Simulation summary

- (110)-oriented Fr2TeS2 surface (Cmc21, #36), 19.2 Å film: PET-MAD-S 1.6 (machine-learned potential) surface energy 0.23 J/m2
- (001)-oriented ScTiIr surface (Pnma, #62), 7.7 Å film: MACE-MPA-0 (machine-learned potential) surface energy 1.58 J/m2
- (11-20)-oriented ZnInAsSe surface (R3m, #160), 8.3 Å film: PET-MAD-S 1.6+D3(BJ) (machine-learned potential) surface energy 0.60 J/m2
- (001)-oriented CsAuTe surface (Pmma, #51), 21.8 Å film: HSE03+SOC (remark: doubtful: it includes the strain energy of another functional's geometry) surface energy 0.07 J/m2
- (311)-oriented Cu3Au-type TaIr3 surface, 5.9 Å film: r²SCAN surface energy 3.59 J/m2
- (10-10)-oriented CsK2At3 surface (P-3m1, #164), 18.1 Å film: r2SCAN+rVV10 surface energy 0.33 J/m2
- (110)-oriented thortveitite-type scandium digermanate surface, 15.4 Å film: r2SCAN+D3(BJ)-ATM (remark: doubtful: it includes the strain energy of another functional's geometry) surface energy 1.12 J/m2
- (110)-oriented MgMnAu2 surface (P4/mmm, #123), 9.1 Å film: mBEEF (remark: doubtful: it includes the strain energy of another functional's geometry) surface energy 0.99 J/m2
- (010)-oriented B4P2AsSb surface (Cm, #8), 8.4 Å film: BEEF-vdW (remark: doubtful: it includes the strain energy of another functional's geometry) surface energy 1.44 J/m2
- NbMoN (P4/nmm), (101) surface, 11.4 Å film: r2SCAN+SOC (remark: doubtful: it includes the strain energy of another functional's geometry) surface energy 3.35 J/m2
- (001)-oriented KAuS3 surface (C2/c, #15), 10.3 Å film: PBEsol surface energy 0.11 J/m2
- (010)-oriented HfIn2 surface (Cmmm, #65), 13.5 Å film: PET-OMat-S (machine-learned potential) surface energy 1.05 J/m2
- (100)-oriented SrSnS2F surface (P4/nmm, #129), 3.9 Å film: SCAN+rVV10 (remark: doubtful: it includes the strain energy of another functional's geometry) surface energy 0.58 J/m2
- strontium selenate (SrSeO4) (Cmcm, #63), (100) slab, 11.2 Å film: HSEsol (remark: doubtful: it includes the strain energy of another functional's geometry) surface energy 0.28 J/m2
- (001)-oriented CaNiIn2 surface (Cmcm, #63), 15.0 Å film: HSE06 (remark: doubtful: it includes the strain energy of another functional's geometry) surface energy 1.20 J/m2
- (100)-oriented NaO2Cl surface (C2/c, #15), 11.6 Å film: MACE-MPA-0 (machine-learned potential) surface energy 0.26 J/m2
- (100)-oriented Cr3Rh4 surface (I4/mmm, #139), 5.3 Å film: HSE06 (remark: doubtful: it includes the strain energy of another functional's geometry) surface energy 2.38 J/m2
- (11-20)-oriented Mg2NiO3 surface (P-3m1, #164), 6.0 Å film: MACE-MPA-0 (machine-learned potential) surface energy 1.96 J/m2
- (110)-oriented Au5Sn4 surface (I4/m, #87), 14.4 Å film: HSE06 (remark: doubtful: it includes the strain energy of another functional's geometry) surface energy 0.37 J/m2
- SrIr2Ge2 (I4/mmm), (100) surface, 4.2 Å film: HISS (remark: doubtful: it includes the strain energy of another functional's geometry) surface energy 1.59 J/m2
- copper indium disulfide (CuInS2) (R3m, #160), (11-20) slab, 3.9 Å film: PBEsol surface energy 0.34 J/m2
- LiO2 (Pbca), (100) surface, 7.7 Å film: LDA (remark: doubtful: it includes the strain energy of another functional's geometry) surface energy 0.65 J/m2
- (100)-oriented Ga5Al7 surface (C2/m, #12), 6.6 Å film: r²SCAN surface energy 0.67 J/m2
- cobalt phosphoselenide (CoPSe) (Pca21, #29), (100) slab, 11.0 Å film: r²SCAN surface energy 1.14 J/m2
- (010)-oriented Y2CoSi2 surface (C2/m, #12), 8.2 Å film: SevenNet-0 (machine-learned potential) surface energy 1.39 J/m2
- (11-20)-oriented VMo2CrN4 surface (P-6m2, #187), 5.5 Å film: LDA (remark: doubtful: it includes the strain energy of another functional's geometry) surface energy 3.10 J/m2
- (001)-oriented Ti6MoCo5 surface (Immm, #71), 18.8 Å film: BEEF-vdW (remark: doubtful: it includes the strain energy of another functional's geometry) surface energy 2.04 J/m2
- (110)-oriented TiTa4W5 surface (P4/mmm, #123), 4.5 Å film: EAM (force field) surface energy 2.08 J/m2
- (010)-oriented In3Al2As4Sb surface (Imm2, #44), 8.5 Å film: HSE06 surface energy 0.59 J/m2
- (10-10)-oriented Li3LaAs2 surface (P-3m1, #164), 18.7 Å film: LDA (remark: doubtful: it includes the strain energy of another functional's geometry) surface energy 1.21 J/m2
- (100)-oriented LaMnSi surface (P4/nmm, #129), 10.0 Å film: rev-vdW-DF2 (remark: doubtful: it includes the strain energy of another functional's geometry) surface energy 1.46 J/m2
- (010)-oriented HfNbNiSi2 surface (C2/m, #12), 5.7 Å film: r2SCAN+rVV10 surface energy 2.80 J/m2